Computed values

| Crystal | System | Theory | Remark | 33-site average of the O K-shell photoabsorption threshold Eth (0.25 Mb crossing, 1 eV smearing, calibrated to the experimental ZnO peak position) [eV] | Lowest site-resolved O K-edge NEXAFS onset (33 sites, threshold of 0.25 Mb, spectra broadened by 1 eV and calibrated to the experimental peak of ZnO) [eV] | Maximum O K-edge absorption onset over 33 sites (cross-section threshold 0.25 Mb, 1 eV broadening, calibrated to the measured ZnO peak) [eV] | 1σ dispersion in the onset position of the oxygen K absorption edge over 33 sites [eV] | Mean E_onset at the O K edge (4 sites bonded to 1 Ga + 1 Zn, threshold 0.25 Mb, broadening 1 eV, calibrated to expt. ZnO peak) [eV] | ⟨E_onset⟩ of the O K edge (mean of 4 sites coordinated to 2 In, σ_abs = 0.25 Mb, broadening 1 eV, aligned to exp. ZnO peak) [eV] |
|---|---|---|---|---|---|---|---|---|---|
| amorphous InGaZnO4 of low density (4.75 g/cm³) | hydroxyl's O at interstitial H (charge +1) | r2SCAN with a full core hole | such values missed their lab check; a learned potential made the glass; some sites aren't minima in HSE06; some sites include a lasting rearrangement of the glass | 533.41 | 532.27 | 534.17 | 0.40 | 533.57 | 532.83 |